First-principles data

| Formula | Case | Functional | Remark | Adsorption energy, negative when adsorption is favourable [eV] |
|---|---|---|---|---|
| AlMe3 adsorbed on α-cristobalite SiO2(101) with 2.4 OSiMe3 and 2.4 OH per nm² | intact molecule, surface coverage 0.61 nm^-2 | ωB97M-V//r²SCAN+rVV10 | not checked against measurements; distant slab atoms move, so it may depend on the cell's size; one of several forms of this termination; counts from the monomer, though the vapour can be largely dimers | -1.05 |